[r2SCAN] Si, C_Si–Nᵢ, charge -1, Cs symmetry, local vibrational mode: the 3rd highest of 5: harmonic frequency = 655 cm^-1, vibrational wavenumber in the harmonic approximation using a cell with 64 sites and a single k point = 655 cm^-1, harmonic vibrational frequency with the defect's ¹⁴N replaced by ¹⁵N = 653 cm^-1, harmonic wavenumber ν̃ with the defect's carbon-12 atom replaced by carbon-13 = 650 cm^-1
[r2SCAN+rVV10] α-cristobalite SiO₂(101) surface with 4.9 single silanol groups per nm², loss peak (mostly the O-H stretch of weakly hydrogen-bonded OH bonded to Si; the lower in wavenumber of 2 such) in the infrared difference spectrum (after less before, reacting groups only, field normal to the surface, 20 cm-1 line width) of the step O-MoCl4* + H2O → O-MoCl3(OH)* + HCl (earlier: MoCl5 binds at O-H and loses Cl as HCl), cell area 1.6 nm² (remark: such values missed their lab check in r2SCAN+rVV10; the product may have lower forms): harmonic vibrational frequency = 3633 cm^-1